Calculated properties

GeSb2Te4 (R3m), ultrathin sheet, 1L by vdW-DF2 (remark: doubtful) → ionization energy 5.32 eV
Ge2TeS, ultrathin sheet by PBEsol → ionization energy 4.39 eV
Sn(0001) surface (P6_3/mmc), H-terminated 7.5 Å slab by PBEsol → ionization energy 4.66 eV
GaTlSeTe (R3m), ultrathin sheet, 3L by LDA (remark: doubtful) → ionization energy 3.94 eV
VTaO5(010) surface (P2_1/m), 9.3 Å thin film by r2SCAN → ionization energy 6.64 eV
Mg4ZnO5 (C2/m), (100) surface, 12.9 Å film by LDA → ionization energy 4.61 eV
GaAgSbCl(11-20) surface (R3m), 8.7 Å thin film by LDA → ionization energy 5.23 eV
In4Al2Te3Se3, ultrathin sheet by HSE06@PBE (remark: doubtful) → ionization energy 5.94 eV
1T-PtSe2 (P-3m1), ultrathin sheet, 2L by r2SCAN+rVV10 → ionization energy 5.06 eV
ZnCdTe2(11-20) surface (P3m1), 6.6 Å thin film by PBE0@PBE → ionization energy 6.32 eV
Zn2Mg5O7(001) surface (C2/m), 13.2 Å thin film by PBEsol → ionization energy 4.53 eV
GeSiN2O (Cm), (010) surface, 6.0 Å film by PBE+D3 → ionization energy 6.54 eV
Ga2AlAs3 (P3m1), (11-20) surface, 4.1 Å film by PBE+D4 → ionization energy 5.23 eV
InKTe2(101) surface (I4/mcm), 8.5 Å thin film by RPBE+D3 → ionization energy 4.69 eV
LiAgCl2(10-10) surface (R-3m), 4.3 Å thin film by PBE → ionization energy 5.24 eV
TiZrO4(100) surface (I-4m2), 9.7 Å thin film by PBE → ionization energy 6.45 eV
SiO2 (C2221), (110) surface, 4.4 Å film by LDA → ionization energy 8.64 eV; vs experiment: SiO2 (amorphous): ionisation energy 9.4 eV
LuYO3(11-20) surface (P3m1), 3.6 Å thin film by r2SCAN → ionization energy 4.87 eV
zincblende CdSe(110) surface, 10.9 Å thin film by PBE → ionization energy 5.67 eV; vs experiment: CdSe (wurtzite, P63mc): ionisation energy 6.62 eV ((110) face, photothreshold)
10H-PbI2 (P3m1), sheet, 3 layers by r2SCAN+rVV10 → ionization energy 6.54 eV
GeSiO4(001) surface (P2_1/c), 7.0 Å thin film by PBE → ionization energy 7.13 eV
cubic BAs (F-43m), (110) surface, 10.2 Å film by LDA → ionization energy 5.32 eV
ZnSnSe2 (R3m), ultrathin sheet, 1L by r2SCAN+D3(BJ) (remark: doubtful) → ionization energy 6.47 eV
Si3Ge2Sn(11-20) surface (P3m1), H-terminated 8.0 Å slab by PBEsol → ionization energy 4.56 eV